Simulation summary

## (-111) surface of β-ZrF4, ligand transfer F* + AlCl(CH3)2 → Cl* + AlF(CH3)2, which hands Cl to a top Zr atom (originally bonded to 6 F), 1.80 nm² cell
r2SCAN+rVV10 results
remark: not checked against measurements
binding energy of the reactant on the surface before reaction (negative if bound): -1.33 eV
E_rxn, isolated reactants to isolated products: 0.05 eV
energy of reaction from the isolated reactants to the adsorbed products, without desorption: -1.48 eV
ΔE_des of the gaseous product: 1.54 eV

## LiF(100) facet, ligand transfer F* + CH3COOH → CH3COO* + HF, which hands CH3COO to a top Li atom (originally bonded to 5 F), 1.18 nm² cell
rev-vdW-DF2//r2SCAN+rVV10 results
remark: not checked against measurements
binding energy of the reactant on the surface before reaction (negative if bound): -0.56 eV

## diamond(100)-(2×1), with one H on each dimer atom, etch step (*C)2(*CH)CH + OH(g) → (*C)2(*CH)C• + H2O(g) (OH• taking H), 1.01 nm² cell
HSE06-D3(BJ)//r2SCAN+rVV10 with a ωB97M-V cluster correction results
remark: not checked against measurements
binding energy of the reactant on the surface before reaction (negative if bound): -0.13 eV
E_rxn, isolated reactants to isolated products: -0.55 eV
energy of reaction from the isolated reactants to the adsorbed products, without desorption: -0.84 eV
ΔE_des of the gaseous product: 0.29 eV

## H-precovered InN(0001), reaction site excepted, reaction SiH2(g) + NH2* → NH(SiH3)* (insertion in a surface bond) at a surface In atom, H on three top atoms in four, a neighbouring In bears H, 1.30 nm² cell
RPBE//r2SCAN+rVV10 results
remark: not checked against measurements; a structure isn't fully relaxed; the surface rearranged as it relaxed
pre-reaction adsorption energy, negative when bound: -3.08 eV
energy of the product relative to the separated reactants: -2.35 eV

## hydroxylated monoclinic ZrO2(-111), with 4.5 bridging OH per nm², reaction O-H* + SiH2Cl2 → O-SiH2Cl* + HCl (first ligand exchange), 1.33 nm² cell
r2SCAN+rVV10 results
remark: not checked against measurements
pre-reaction adsorption energy, negative when bound: -1.85 eV
energy of reaction between isolated reactants and isolated products: -1.02 eV

## hydroxylated wurtzite ZnO(10-10) with 3.0 terminal OH, 3.0 bridging OH and 3.0 H2O per nm², reaction O-H* + Ti(OiPr)4 → O-Ti(OiPr)3* + iPrOH (first ligand exchange), 1.34 nm² cell
r2SCAN+rVV10 results
remark: not checked against measurements
pre-reaction adsorption energy, negative when bound: -1.65 eV
energy of reaction between isolated reactants and isolated products: -0.06 eV
reaction energy for the lowest-energy site found, between separated reactants and separated products: -0.91 eV
energy of reaction from isolated reactants to adsorbed products, before any product desorbs: -1.41 eV
energy of desorption of the gaseous product: 1.36 eV

## bare GaSb(110) surface, reaction NH2N(CH3)2(g) → NH2* + N(CH3)2* (dissociative adsorption; NH2 goes to the Sb atom and N(CH3)2 to the Ga atom) at two bonded surface atoms (bare Ga and bare Sb), 1.58 nm² cell
r2SCAN+rVV10 results
remark: not checked against measurements
pre-reaction adsorption energy, negative when bound: -1.35 eV
energy of the product relative to the separated reactants: -1.51 eV

## α-cristobalite SiO2(101) with 4.9 single Si-OH groups per nm², reaction O-Co(MeCp)* + H2O → O-Co(OH)* + MeCpH (co-reactant's ligand exchange; following O-H* + Co(MeCp)2 → O-Co(MeCp)* + MeCpH; the grafted Co is bonded to one O and one OH of the surface), 1.63 nm² cell
RPBE//r2SCAN+rVV10 results
remark: not checked against measurements; the reference surface relaxed to a lower form
pre-reaction adsorption energy, negative when bound: -0.68 eV
energy of reaction between isolated reactants and isolated products: 0.25 eV
reaction energy for the lowest-energy site found, between separated reactants and separated products: 0.31 eV
energy of reaction from isolated reactants to adsorbed products, before any product desorbs: 0.01 eV
energy of desorption of the gaseous product: 0.25 eV

## clean TiN(100), reaction H2S → SH* + H* (dissociative adsorption), 1.16 nm² cell
RPBE//r2SCAN+rVV10 results
remark: not checked against measurements; its electronic state is in doubt
pre-reaction adsorption energy, negative when bound: -0.03 eV
energy of the product relative to the separated reactants: -0.14 eV
reaction energy ΔE, separated reactants → product, at the most favorable site found: -0.28 eV

## hydroxylated α-Al2O3(0001) slab carrying 15.3 bridging OH groups per square nanometre, reaction O-H* + Si(NMe2)4 → O-Si(NMe2)3* + HNMe2 (first ligand exchange), 1.37 nm² cell
RPBE//r2SCAN+rVV10 results
remark: not checked against measurements
reactant Ead (negative for exothermic adsorption): 0.64 eV
E(separated products) − E(separated reactants): 1.09 eV
net energy change from isolated reactants to isolated products at the most favorable site examined: 0.97 eV
E(adsorbed products before desorption) − E(separated reactants): 1.35 eV
volatile by-product desorption energy: -0.27 eV

## hydroxylated monoclinic-phase HfO2(-111) at 2.3 terminal plus 2.3 bridging OH per nm², reaction O-H* + TaF5 → O-TaF4* + HF (first ligand exchange), 1.31 nm² cell
HSE06-D3(BJ)//r2SCAN+rVV10 results
remark: not checked against measurements
reactant Ead (negative for exothermic adsorption): -3.67 eV
E(separated products) − E(separated reactants): -1.91 eV
net energy change from isolated reactants to isolated products at the most favorable site examined: -2.35 eV
E(adsorbed products before desorption) − E(separated reactants): -2.44 eV
volatile by-product desorption energy: 0.53 eV

## ScF3(100) surface at its five-coordinated site, ligand transfer F* + Zn(CH3)2 → CH3* + ZnF(CH3), which hands CH3 to a top Sc atom (originally bonded to 5 F), 1.62 nm² cell
rev-vdW-DF2//r2SCAN+rVV10 results
remark: not checked against measurements
binding energy of the reactant on the surface before reaction (negative if bound): -0.81 eV
energy of reaction from isolated reactants to desorbed products, with the surface in its most stable structure found: 1.81 eV

## H-terminated Ge(100)-(2×1) with one H per dimer atom, reaction Ge-H* + Ti(NMe2)4 → Ge-Ti(NMe2)3* + HNMe2 (ligand exchange on a hydrogen-ended surface), 1.28 nm² cell
ωB97M-V//r2SCAN+rVV10 results
remark: not checked against measurements
pre-reaction adsorption energy, negative when bound: -0.76 eV
energy of reaction between isolated reactants and isolated products: -0.54 eV
energy of reaction from isolated reactants to adsorbed products, before any product desorbs: -0.72 eV
energy of desorption of the gaseous product: 0.18 eV

## H-covered Si(111) with one adatom bound to each topmost Si, etch step (*Si)3SiI + HI(g) → (*Si)2SiI2 + *SiH (HI breaking the Si-Si back bond), 1.15 nm² cell
r2SCAN+rVV10 results
remark: not checked against measurements
initial-state adsorption energy Ead (negative for binding): -0.20 eV
E(product) − E(separated reactants): 0.76 eV

## β-Si3N4(0001) with respective NH2 and NH surface densities of 6.0 and 6.0 nm⁻², reaction N-Si(SiCl3)(NH2)2* + NH3 → N-Si(NH2)3* + SiHCl3 (co-reactant's ligand exchange; following N-H* + Si2Cl6 → N-Si(SiCl3)Cl2* + HCl and then N-Si(SiCl3)Cl2* + NH3 → N-Si(SiCl3)Cl(NH2)* + HCl and then N-Si(SiCl3)Cl(NH2)* + NH3 → N-Si(SiCl3)(NH2)2* + HCl; the grafted Si is bonded to one NH of the surface; SiCl3 = trichlorosilyl), 1.50 nm² cell
HSE06-D3(BJ)//r2SCAN+rVV10 with a ωB97M-V cluster correction results
remark: not checked against measurements
reactant Ead (negative for exothermic adsorption): -0.40 eV
E(separated products) − E(separated reactants): -0.37 eV
E(adsorbed products before desorption) − E(separated reactants): -1.04 eV
volatile by-product desorption energy: 0.68 eV

## bare Ta(110) surface, reaction AlMe3 → AlMe2* + Me* (dissociative adsorption), 1.23 nm² cell
r2SCAN+rVV10 results
remark: not checked against measurements
pre-reaction adsorption energy, negative when bound: -2.15 eV
energy of the product relative to the separated reactants: -2.92 eV
reaction energy ΔE, separated reactants → product, at the most favorable site found: -2.98 eV

## slab of Si0.5Ge0.5(100) with OH and H bonded to the Si and Ge atoms of each dimer, respectively, on alternating sides of the row, etch step (*GeH)(*Si)2Si(OH) + HF(g) → (*GeH)(*Si)2SiF + H2O(g) (HF replacing OH), at the Si that starts bonded to O at 1.66, Si at 2.35, Si at 2.36 and Ge at 2.47 Å, whose 1.66 Å bond breaks, 1.22 nm² cell
rev-vdW-DF2//r2SCAN+rVV10 results
remark: not checked against measurements; one random arrangement of the alloy
initial-state adsorption energy Ead (negative for binding): -0.67 eV
E(separated products) − E(separated reactants): -0.37 eV
ΔE_rxn from isolated reactants to adsorbed products (before desorption): -0.80 eV
desorption energy E_des of the volatile product: 0.43 eV

## LaF3(0001) facet, ligand transfer F* + ZrCl4 → Cl* + ZrFCl3, which hands Cl to a top La atom (originally bonded to 9 F), 1.33 nm² cell
rev-vdW-DF2//r2SCAN+rVV10 results
remark: not checked against measurements
binding energy of the reactant on the surface before reaction (negative if bound): -1.62 eV
E_rxn, isolated reactants to isolated products: -0.31 eV
energy of reaction from the isolated reactants to the adsorbed products, without desorption: -1.67 eV
ΔE_des of the gaseous product: 1.36 eV

## clean Ge(001)-(2×1), reaction SiH3Cl(g) → SiH2Cl* + H* (dissociative adsorption; SiH2Cl goes to the Sn atom and H to the Ge atom) at neighbouring atoms of two dimers in one row (bare Ge and bare Sn), 2.56 nm² cell
rev-vdW-DF2//r2SCAN+rVV10 results
remark: not checked against measurements
pre-reaction adsorption energy, negative when bound: -0.32 eV
energy of the product relative to the separated reactants: -0.64 eV

## bare InAs(110), etch step *InF2 + F2(g) → *InF2-F + F (on 1 As and 1 In) (F2 splitting its F-F bond; once the site has reacted with 2 F2), 1.57 nm² cell
r2SCAN+rVV10 results
remark: not checked against measurements
binding energy of the reactant on the surface before reaction (negative if bound): -0.20 eV
E(product) − E(separated reactants): -5.48 eV

## bare RuO2(110), reaction Ti(NMe2)4 → Ti(NMe2)3* + NMe2* (dissociative adsorption), 1.18 nm² cell
rev-vdW-DF2//r2SCAN+rVV10 results
remark: not checked against measurements; its electronic state is in doubt; r2SCAN+rVV10's magnetism here may be an artefact
pre-reaction adsorption energy, negative when bound: -2.27 eV
reaction energy ΔE, separated reactants → product, at the most favorable site found: -5.17 eV

## hydroxylated β-Ga2O3 substrate, (010) face, OH site density 5.8 nm^-2 (terminal) and 5.8 nm^-2 (bridging), reaction OH* + N2H4 → NHNH2* + H2O (surface group's replacement), 1.37 nm² cell
rev-vdW-DF2//r2SCAN+rVV10 results
remark: not checked against measurements
pre-reaction adsorption energy, negative when bound: -1.36 eV
energy of reaction between isolated reactants and isolated products: 0.66 eV
reaction energy for the lowest-energy site found, between separated reactants and separated products: 0.08 eV
energy of reaction from isolated reactants to adsorbed products, before any product desorbs: -0.30 eV
energy of desorption of the gaseous product: 0.95 eV

## clean In0.5Ga0.5As(110) surface, etch step *GaF + HF(g) → *GaF-F + H (on 1 As) (HF splitting its H-F bond; once the site has reacted with 1 HF), 1.46 nm² cell
HSE06-D3(BJ)//r2SCAN+rVV10 results
remark: not checked against measurements; the alloy is an ordered stand-in
initial-state adsorption energy Ead (negative for binding): -0.99 eV
E(product) − E(separated reactants): -0.08 eV

## bare r-TiO2(110) (r = rutile), ligand transfer O* + Htfac → O-H* + tfac* (tfac = trifluoroacetylacetonate), which hands tfac to a top Ti atom (originally bonded to 5 O), 1.15 nm² cell
RPBE//r2SCAN+rVV10 results
remark: not checked against measurements; sensitive to the slab's thickness
binding energy of the reactant on the surface before reaction (negative if bound): 0.36 eV
E(product) − E(separated reactants): -0.11 eV